Computed values

r2SCAN+U predicts that Cs3HfMo2S6O24 [P3] (remark: the magnetic order is undecided) has a magnetic moment of 0.14 μB/atom.

r2SCAN+U gives copper manganite [P4_122] a magnetic moment of 1.00 μB/atom.

r²SCAN predicts that AgZr2H3 [P4/mmm] (remark: the magnetic order is undecided) has a magnetic moment of 0.03 μB/atom.

r²SCAN predicts that Hf2CrN4 [Pbam] has a magnetic moment of 0.29 μB/atom.

r²SCAN gives Ni2NaSbTe2 [P6_3/mmc] a magnetic moment of 0.00 μB/atom.

HSE06 predicts that scandium chromite [R-3] has a magnetic moment of 0.00 μB/atom.

HSE06+D3 predicts that Be2Mg2As2Te [R-3m] has a magnetic moment of 0.00 μB/atom.

r2SCANh predicts that Ta7La7CaSeO32 [P1] has a magnetic moment of 0.00 μB/atom.